| Formula | Space group | System | Method | E − E(P3m1 order, 30% unlike pairs) [meV/atom] |
|---|---|---|---|---|
| ordered WS0.75Se1.25 | P3m1 | P3m1 ordering, 25% unlike pairs | PET-OMAD-S+D3(BJ) (machine-learned potential) | 3.380 |